DFT results

| compound | system | theory | mean B–As distance over 4 neighbors of the defect B atom in a 64-site cell with one k-point [Å] |
|---|---|---|---|
| zinc-blende GaAs | B dopant on a Ga site, defect charge 0, local symmetry Td | HSE06 at r²SCAN's lattice | 2.168 |